Formula, Space group, System, Method, Result
cubic antiperovskite Ca3PbO, -, +2% [110] uniaxial strain, MACE-MPA-0 (machine-learned potential), energy relative to the unstrained structure 2.804 meV atom⁻¹; applied uniaxial stress (σ > 0 for tension) 1.863 GPa
Zn3S2Se, P3m1, +2.4% isotropic strain within the (0001) plane, Stillinger-Weber (force field), energy relative to the unstrained structure 9.743 meV atom⁻¹; average in-plane stress (tensile positive) 3.140 GPa
KLiNb2O6, R3m, "(0001) biaxial strain, ε_∥ = +1.6%, ε_⊥ = 0", r2SCAN meta-GGA, energy relative to the unstrained structure 3.330 meV atom⁻¹; average in-plane stress (tensile positive) 2.114 GPa
MgZn2O3, P-3m1, +4.5% isotropic strain within the (0001) plane, DFT (PBEsol), energy relative to the unstrained structure 37.44 meV atom⁻¹; average in-plane stress (tensile positive) 13.31 GPa